## S migration along the Σ5 (210)[001] symmetric tilt grain boundary in fcc Ag
RPBE results
remark: the same calculation in r2SCAN missed its lab check; may depend on the cell's width
migration energy of the S–vacancy pair on Ag sites along [001]: 0.43 eV
migration energy of the S–vacancy pair on Ag sites along [1-20]: 0.52 eV
energy barrier for S interstitial or interstitialcy migration along [001]: 0.43 eV